Formula	Space group	Method	Colour CIELAB (L*)	Colour CIELAB (a*)	Colour CIELAB (b*)	Colour CIELAB (C*)
Pd9Al2Sn	P4/mmm	r²SCAN	84	-1	2	2
ordered BaMg₀.₅Zn₀.₅	Fm-3m, cubic	r²SCAN	82	-10	8	13
LaRuZn₃	P2₁/m, monoclinic	r²SCAN	78	1	0.00	1
SrCaAg2	Pmma	r²SCAN	84	3	1	3
Ge₃Pt₄Y₂Zn	P-4m2, tetragonal	r²SCAN	73	5	5	7
Cd₅Rh₂	Pbam, orthorhombic	r²SCAN	71	5	5	7
Au₂InSn	Pmmn, orthorhombic	r²SCAN	91	-1	2	2
CuPd₈Te₂	Immm, orthorhombic	r²SCAN	82	-2	5	6
ScNi4In	F-43m	r²SCAN	77	2	3	4
Zr6IrSn	Pm-3	r²SCAN	84	4	4	6
Hf3TiP4	P3m1	r²SCAN	76	0.00	8	8
AgAu₂Mg	Pmmn, orthorhombic	r²SCAN	94	-1	7	7
CoCrV₄	P4/mmm, tetragonal	r²SCAN	81	1	1	2
BiMg₂Pd	P4/mmm, tetragonal	r²SCAN	93	-3	11	11
LaNb₄O₆	P4/mmm, tetragonal	r²SCAN	72	1	11	11
CoNbTe₅	Cmcm, orthorhombic	r2SCAN+rVV10	72	1	1	1
CaLa5S6	C2/m	r2SCAN+rVV10	54	30	11	32
lanthanum trialuminide	Cmcm, orthorhombic	r²SCAN	82	0.00	1	1
CaCuZn₂	Cmcm, orthorhombic	r²SCAN	83	3	13	13
Au₄SnSr	F-43m, cubic	r²SCAN	82	-7	9	11
Zn6Ga12Sn	R-3m	r²SCAN	93	0.00	0.00	0.00
CaPtSrZn	Amm2, orthorhombic	r²SCAN	77	-1	3	4
NiTaZn	Pmma, orthorhombic	r²SCAN	79	1	0.00	1
Au₅PtY₆	Immm, orthorhombic	r²SCAN	68	8	10	13